DFT results

Cd11Mn3 [C2/m]
functional: DFT-PBEsol
⟨dNN⟩ (Cd site, 12-fold coordination): 2.992 Å